{"compound": "elementary step Al(CH₃)₂Cl* → Al(CH₃)Cl* + CH₃* on the Al-terminated θ-CuAl₂(001) slab bearing 2.2 OCH(CH3)CH2N(CH3)2 groups per nm²", "system": "1.83 nm² cell, dmap: 1-dimethylamino-2-propoxide", "method": "rev-vdW-DF2", "remark": "the surface itself rearranges; the layer rearranges into a higher form than its reference, and a lower one may exist; getting through the layer probably has a higher barrier", "Al-C distance in the transition state (breaking bond) [Å]": 2.66, "magnitude of the transition state's imaginary frequency (rigid slab) [cm-1]": 57, "net Bader charge on the adsorbate in the transition state [e]": -1.38, "zero-point correction to the forward barrier [eV]": -0.06}
{"compound": "splitting of Al(C₂H₅)Cl₂* into AlCl₂* and C₂H₅* on the Ni₂Al₃(10-11) surface with aluminum as the outermost layer", "method": "rev-vdW-DF2", "Al-C distance in the transition state (breaking bond) [Å]": 2.54, "magnitude of the transition state's imaginary frequency (rigid slab) [cm-1]": 56, "net Bader charge on the adsorbate in the transition state [e]": -1.44, "zero-point correction to the forward barrier [eV]": -0.04}